Computed values

According to DFT-HSE06, Na4ZnTeO6 (No. 5) has a theoretical least direct gap of 4.16 eV, a density of 4.56 g/cm³ and an energy above competing phases of -5 meV/atom.
At the DFT-HSE06 level, K2WO4 (No. 12) shows a theoretical least direct gap of 6.40 eV.
At the DFT-HSE06 level, MgCd3F6 (No. 155) shows a theoretical least direct gap of 4.17 eV.
According to DFT-HSE06, inverse spinel Mg2SnO4 (No. 74) has a theoretical least direct gap of 4.53 eV, a density of 4.77 g/cm³ and an energy above competing phases of 10 meV/atom. Experimentally, Mg2SnO4 (Fd-3m) has a density of 4.74 g/cm³.
According to DFT-HSE06, InSCl (R3m) has a theoretical least direct gap of 3.40 eV.
According to DFT-HSE06, Zn4TeCl6 (P63mc) has a theoretical least direct gap of 4.61 eV and a theoretical band gap with spin-orbit coupling of 4.43 eV.
At the DFT-HSE06 level, KCrThS4 (No. 107) shows a theoretical least direct gap of 1.62 eV.
At the DFT-HSE06 level, TlCu2I3 (No. 63) shows a theoretical least direct gap of 2.88 eV.